| compound | space group | functional | magnetic moment per atom [μB/atom] |
|---|---|---|---|
| Ba3Ta2CrO9 | P-3m1 | r2SCAN+rVV10 | 0.1 |